DFT results

hydroxylated (0001) surface of wurtzite ZnO with 5.6 bridging OH groups per nm², Hf atom (in Cl3Hf; bonded to 3 Cl, and to 2 O of the surface) of the adsorbed product of the step O-H* + HfCl4 → O-HfCl3* + HCl, coverage 0.92 × 10¹⁴ cm⁻² by r²SCAN ΔSCF on r²SCAN+rVV10 geometries (remark: its lab check passed, but had no case like this; the slab has an unscreened polarization field; the slab's own field lowers the top's lines by roughly 0.2 eV against the substrate's; its calibration, in a metal, may not carry over; the product may have lower forms; less sure for a transition metal in a compound) -> Hf 4f7/2 core-electron binding energy (CEBE) from the adsorbate-free substrate's vacuum level on a scale anchored to one measured line 19.33 eV
wurtzite gallium nitride, V_Ga-B_Ga, charge -1, spin 1, about C1 symmetry, nucleus: Ga with 4 N at 1.92 to 1.96 Å, 5.26 Å from the atom with the most spin by r²SCAN on HSE06 geometries (remark: the isotropic part lacks core polarization; in a test radical the isotropic part was over 25% off the all-electron value) -> gallium-69 contact hyperfine constant -49.2 MHz, anisotropic part (A∥ − a_iso)/2 of the ⁶⁹Ga hyperfine interaction 0.53 MHz